| Compound | System | Theory | Remark | Result |
|---|---|---|---|---|
| aqueous cleavage of the Si-O bond of Si(OH)3-OSiH3 (a cluster model of SiO2) by water (helped by acetic acid) | 3 further explicit waters, etchant at 1 mol/L, associative path | r²SCAN-D4/SMD//B3LYP-D4 | this method missed its lab check; the change with temperature is unreliable | log10(k_Eyring/s⁻¹) per bond at 80 °C with 1 mol/L etchant 0.7 |
| the aqueous cleavage of the Ga-N bond of Ga(OH)2(H2O)-NHGa(OH)2(H2O) (a cluster model of GaN) by HO2⁻ (keeping its O-O bond) | 3 further explicit waters, etchant at 1 mol/L, a path on which the metal first binds the new group | PBE0-D3(BJ)/SMD//B3LYP-D4 | this method missed its lab check; the change with temperature is unreliable; the metal has fewer neighbors than in many solids, so may react far more easily than its film; the metal may hold too few waters; ωB97M-V's barriers on metals are below measured ones; forms with a further bridge, which can be much lower, were left out | log10(k_Eyring/s⁻¹) per bond at 80 °C with 1 mol/L etchant 1.3 |
| OH⁻ attack on Si(SiH3)3–F (molecular model of silicon after a halogen etch) in water with rupture of the Si–F bond | 3 further explicit waters, etchant at 1 mol/L, associative path | r²SCAN-D4/SMD//B3LYP-D4 | this method missed its lab check; the change with temperature is unreliable; rough, as its top isn't a saddle | log10(k_Eyring/s⁻¹) per bond at 80 °C with 1 mol/L etchant 8.2 |
| cleavage of the Si–C bond in Si(CH3)2(OH)-CH3, a molecular model of low-k organosilicate glass, by the HF2⁻ ion in water | 3 further explicit waters, etchant at 1 mol/L, direct path with no adduct | DLPNO-CCSD(T)/CBS//B3LYP-D4 plus ωB97M-V/SMD solvation | this method missed its lab check; the change with temperature is unreliable; B3LYP-D4 and ωB97M-V disagree, so the saddle may be misplaced | log10(k_Eyring/s⁻¹) per bond at 80 °C with 1 mol/L etchant -13.2 |
| water attack on a SiF3-CH(SiH3)2 cluster representing SiC or SiCO with Si–C bond rupture in aqueous medium | 3 further explicit waters, in pure water, associative path | ωB97M-V/C-PCM//B3LYP-D4 | this method missed its lab check; the change with temperature is unreliable | log10 of the reaction rate per bond in 1/s from the Eyring equation for pure water at 80 °C -11.3; log10 of the reaction rate per bond in 1/s from the Eyring equation for pure water at 160 °C -8.4 |
| Si-H bond cleavage in SiH(SiH3)2-H (Si cluster model) by aqueous F⁻ | 3 further explicit waters, etchant at 1 mol/L, associative path | ωB97M-V/C-PCM//B3LYP-D4 | this method missed its lab check; the change with temperature is unreliable | log10(k_Eyring/s⁻¹) per bond at 80 °C with 1 mol/L etchant -5.6 |
| Si-Sn bond breaking by OH⁻(aq) in SiGeSn modeled as a SiH3-SnH3 cluster | 3 further explicit waters, etchant at 1 mol/L, associative path | ωB97M-V/C-PCM//B3LYP-D4 | this method missed its lab check; the change with temperature is unreliable | log10(k_Eyring/s⁻¹) per bond at 80 °C with 1 mol/L etchant 4.7 |
| Zn-O bond-breaking step in the etching of In, Ga, Zn or Sn oxide (e.g. IGZO or ITO, modeled by the Zn(OH)(H2O)2-OIn(OH)2(H2O) cluster) by aqueous OH⁻ | 3 further explicit waters, etchant at 1 mol/L, hydrolysis | LC-ωPBE-D3(BJ)/SMD//B3LYP-D4 | this method missed its lab check; the change with temperature is unreliable; the metal has fewer neighbors than in many solids, so may react far more easily than its film; the metal may hold too few waters; ωB97M-V's barriers on metals are below measured ones; forms with a further bridge, which can be much lower, were left out | log10(k_Eyring/s⁻¹) per bond at 80 °C with 1 mol/L etchant 5.6 |
| aqueous cleavage of the Si-O bond of Si(CH3)2-O in the ring Si(CH3)2O(SiH2O)2 (a cluster model of a low-k organosilicate) by HF | 3 further explicit waters, etchant at 1 mol/L, associative path | r²SCAN-D4/SMD//B3LYP-D4 | this method missed its lab check; the change with temperature is unreliable | log10(k_Eyring/s⁻¹) per bond at 80 °C with 1 mol/L etchant -1.1 |
| aqueous cleavage of the Si-O bond of Si(CH3)2-O in the ring Si(CH3)2O(SiH2O)2 (a cluster model of a low-k organosilicate) by water | 3 further explicit waters, in pure water, direct path with no adduct | PBE0-D3(BJ)/SMD//B3LYP-D4 | this method missed its lab check; the change with temperature is unreliable | log10 of the reaction rate per bond in 1/s from the Eyring equation for pure water at 80 °C -7.8; log10 of the reaction rate per bond in 1/s from the Eyring equation for pure water at 160 °C -5.5 |
| Ta-O bond breaking by HF2⁻(aq) in Ta2O5 modeled as a TaO(OH)2-OTaO(OH)2 cluster | 3 further explicit waters, etchant at 1 mol/L, a path on which the metal first binds the new group | PBE0-D3(BJ)/SMD//B3LYP-D4 | this method missed its lab check; the change with temperature is unreliable; rough, as its top isn't a saddle; the metal has fewer neighbors than in many solids, so may react far more easily than its film; the metal may hold too few waters; ωB97M-V's barriers on metals are below measured ones; forms with a further bridge, which can be much lower, were left out | log10(k_Eyring/s⁻¹) per bond at 80 °C with 1 mol/L etchant 2.7 |
| the aqueous cleavage of the Ge-N bond of Ge(OH)3-NHGe(OH)3 (a cluster model of the oxidised surface of a nitride of Ge) by HF2⁻ | 3 further explicit waters, etchant at 1 mol/L, associative path | r²SCAN-D4/SMD//B3LYP-D4 | this method missed its lab check; the change with temperature is unreliable | log10(k_Eyring/s⁻¹) per bond at 80 °C with 1 mol/L etchant 8.7 |
| aqueous cleavage of the B-O bond of [B(OH)F2-OSiH3]⁻ (a cluster model of borosilicate glass) by acid hydrolysis with H3O⁺ | 3 further explicit waters, etchant at 1 mol/L, dissociative path | r²SCAN-D4/SMD//B3LYP-D4 | this method missed its lab check; the change with temperature is unreliable; rough, as its top isn't a saddle | log10(k_Eyring/s⁻¹) per bond at 80 °C with 1 mol/L etchant 4.0; log10(k_Eyring/s⁻¹) per bond at 160 °C with 1 mol/L etchant 4.1 |
| aqueous cleavage of the B-N bond of B(OH)2-NHBH2 (a cluster model of boron nitride) by HF2⁻ | 3 further explicit waters, etchant at 1 mol/L, associative path | LC-ωPBE-D3(BJ)/SMD//B3LYP-D4 | this method missed its lab check; the change with temperature is unreliable | log10(k_Eyring/s⁻¹) per bond at 80 °C with 1 mol/L etchant 1.5 |
| aqueous cleavage of the Si-O bond of Si(OH)3-OSO2OH (a cluster model of SiO2 in sulfuric acid) by OH⁻ | 3 further explicit waters, etchant at 1 mol/L, associative path | PBE0-D3(BJ)/SMD//B3LYP-D4 | this method missed its lab check; the change with temperature is unreliable | log10(k_Eyring/s⁻¹) per bond at 80 °C with 1 mol/L etchant 6.2 |
| cleavage of the Si–N bond of the silicon nitride cluster model Si(NH2)2(OH)-NHSiH3 by H2SO4 in aqueous solution | 3 further explicit waters, etchant at 1 mol/L, its parts already together, associative path | PBE0-D3(BJ)/SMD//B3LYP-D4 | this method missed its lab check; the change with temperature is unreliable; probably overstates the barrier, as another protonated group would leave first; ωB97M-V's Si-N barriers are far below those from measured etch rates | per-bond log10 TST rate (rate in s⁻¹) for 1 M preassociated etchant at T = 80 °C 6.7; per-bond log10 TST rate (rate in s⁻¹) for 1 M preassociated etchant at T = 160 °C 7.7 |
| Zn-O bond-breaking step in the etching of In, Ga, Zn or Sn oxide (e.g. IGZO or ITO, modeled by the Zn(OH)(H2O)2-OSn(OH)3 cluster) by aqueous HF2⁻ | 3 further explicit waters, etchant at 1 mol/L, a path on which the metal first binds the new group | ωB97M-V/C-PCM//B3LYP-D4 | this method missed its lab check; the change with temperature is unreliable; the metal has fewer neighbors than in many solids, so may react far more easily than its film; the metal may hold too few waters; ωB97M-V's barriers on metals are below measured ones; forms with a further bridge, which can be much lower, were left out | log10(k_Eyring/s⁻¹) per bond at 80 °C with 1 mol/L etchant 7.1 |
| attack of aqueous F⁻, accompanied by NH4⁺, on SiO2 (modeled by the SiF3-OSiH3 cluster) with rupture of the Si–O bond | 3 further explicit waters, etchant at 1 mol/L, its parts already together, associative path | DLPNO-CCSD(T)/CBS//B3LYP-D4 plus ωB97M-V/SMD solvation | this method missed its lab check; the change with temperature is unreliable | per-bond log10 TST rate (rate in s⁻¹) for 1 M preassociated etchant at T = 80 °C 5.1 |
| aqueous reaction between HF and Si(CH2SiH3)(OH)2-CH2SiH3 (a cluster analogue of SiC or SiCO) that breaks the Si–C linkage | 3 further explicit waters, etchant at 1 mol/L, dissociative path | ωB97M-V/C-PCM//B3LYP-D4 | this method missed its lab check; the change with temperature is unreliable | log10(k_Eyring/s⁻¹) per bond at 80 °C with 1 mol/L etchant -11.3 |
| the aqueous cleavage of the Si-O bond of Si(OSiH3)(OH)2-OSiH3 (a cluster model of SiO2) by H3PO4 | 3 further explicit waters, etchant at 1 mol/L, associative path | LC-ωPBE-D3(BJ)/SMD//B3LYP-D4 | this method missed its lab check; the change with temperature is unreliable | log10(k_Eyring/s⁻¹) per bond at 80 °C with 1 mol/L etchant 1.4; log10(k_Eyring/s⁻¹) per bond at 160 °C with 1 mol/L etchant 1.3 |
| Ge–Ge bond scission by HF2⁻ in water for the germanium model cluster GeHF2–GeH3 | 3 further explicit waters, etchant at 1 mol/L, associative path | PBE0-D3(BJ)/SMD//B3LYP-D4 | this method missed its lab check; the change with temperature is unreliable; B3LYP-D4 and ωB97M-V disagree, so the saddle may be misplaced; ωB97M-V's barriers for Ge and SiGe are far above those from measured etch rates | log10(k_Eyring/s⁻¹) per bond at 80 °C with 1 mol/L etchant -9.1 |
| cleavage of the Ta–O bond by NH3 in water for the TaO(OH)2-OTaO(OH)2 cluster model of Ta2O5 | 3 further explicit waters, etchant at 1 mol/L, a path on which the metal first binds the new group | PBE0-D3(BJ)/SMD//B3LYP-D4 | this method missed its lab check; the change with temperature is unreliable; the metal has fewer neighbors than in many solids, so may react far more easily than its film; the metal may hold too few waters; ωB97M-V's barriers on metals are below measured ones; forms with a further bridge, which can be much lower, were left out | log10(k_Eyring/s⁻¹) per bond at 80 °C with 1 mol/L etchant 3.4 |
| cleavage of the Ge–H bond in the germanium cluster model Ge(GeH3)F2–H by HF in aqueous solution | 3 further explicit waters, etchant at 1 mol/L, associative path | PBE0-D3(BJ)/SMD//B3LYP-D4 | this method missed its lab check; the change with temperature is unreliable; ωB97M-V's barriers for Ge and SiGe are far above those from measured etch rates | log10(k_Eyring/s⁻¹) per bond at 80 °C with 1 mol/L etchant -4.7 |
| the aqueous oxidation of the Ge-H bond of Ge(GeH3)2F-H (a cluster model of germanium) by H2O2 | 3 further explicit waters, etchant at 1 mol/L, multistep oxidation | PBE0-D3(BJ)/SMD//B3LYP-D4 | this method missed its lab check; the change with temperature is unreliable; ωB97M-V's barriers for Ge and SiGe are far above those from measured etch rates | log10(k_Eyring/s⁻¹) per bond at 80 °C with 1 mol/L etchant -8.2 |